Within GGA-PBE, Hf₄CrCN₄ in R3m, no. 160 is found to have a net magnetic moment μ of 0.21 μB/atom.